LAK on r²SCAN geometries gives a Zn atom (bonded to 5 O at 1.98 to 2.08 Å) in amorphous indium gallium zinc oxide with an atomic ratio of In:Ga:Zn = 5:1:3 (sample 4, generated by quenching, no defect introduced) (remark: such values missed their lab check; a learned potential made the glass) a C_Q(⁶⁷Zn) of 22.1 MHz. r²SCAN gives a Zn atom (neighbours O at 1.80, 1.88 and 2.20 Å; nearest metal Zn at 2.90 Å; 2.41 Å from the defect) at an O vacancy (charge +2; the missing O was bonded to 2 Ga and 3 Zn; nearest metals Zn at 2.1 Å, Ga at 2.2 Å, Zn at 2.4 Å, Zn at 2.4 Å and Ga at 2.8 Å) in amorphous InGaZnO4 of low density (5.53 g/cm³) (remark: such values missed their lab check; a learned potential made the glass; includes a lasting rearrangement of the glass) a C_Q(⁶⁷Zn) of -51.5 MHz and an EFG asymmetry parameter η of 0.67. HSE06 on r²SCAN geometries gives a Zn atom (bonded to 4 O at 1.91 to 2.05 Å) in amorphous indium gallium zinc oxide with an atomic ratio of In:Ga:Zn = 4:2:3 (sample 1, generated by quenching, no defect introduced) (remark: such values missed their lab check; a learned potential made the glass) a C_Q(⁶⁷Zn) of -13.5 MHz. HSE06 on r²SCAN geometries gives a Zn atom (bonded to 5 O; 2.94 Å from the defect) at an O vacancy (charge +2; the missing O was bonded to 2 In, 1 Ga and 1 Zn; nearest metals In at 2.4 Å, In at 2.5 Å, Zn at 2.6 Å, Ga at 2.8 Å and Zn at 2.9 Å) in amorphous In-Ga-Zn oxide (In:Ga:Zn = 2:1:3) (remark: such values missed their lab check; a learned potential made the glass) a C_Q(⁶⁷Zn) of 12.7 MHz.